Simulation summary

At the GGA-PBEsol level, Pd₇PtIn₄ in P-1, #2 shows a density of states within about 0.4 eV of the Fermi energy of 0.343 states/eV per atom, a polycrystalline shear modulus in the Voigt-Reuss-Hill approximation of 54.51 GPa, a Young's modulus E in the Hill approximation of 147.0 GPa, a frequency of the highest optical mode at Γ in the computed cell of 200.1 cm⁻¹, an energy of mixing ΔE_mix (reference states: Pd₂In and Pt₂In, both in space group C2/m) of 0.214 meV atom⁻¹ and a Poisson's ratio (Voigt–Reuss–Hill average) of 0.348.